Calculated properties

We ran r²SCAN on tetragonal AgCuTlInS4 (space group I-4, No. 82) (fixed AgCuTlInSe4 cell) and found that its lowest optical phonon frequency at Γ (imaginary shown as negative) is 39.10 cm^-1.